Simulation summary

* gas-phase ion-pair formation e⁻ + AlMe3(SMe2) → AlMe3⁻ + Me2S⁺ + e⁻: B2GP-PLYP-D3(BJ)//ωB97X-D3(BJ) (remark: not checked against measurements) thermodynamic threshold (T = 0 K) 9.38 eV
* dissociative electron ionisation of an isolated N2H molecule into N2⁺, atomic hydrogen and 2 outgoing electrons, parent molecule: diazenyl radical: PBE0-D3(BJ)//ωB97X-D3(BJ) (remark: not checked against measurements; the neutral has a lower form) thermodynamic threshold (T = 0 K) 15.63 eV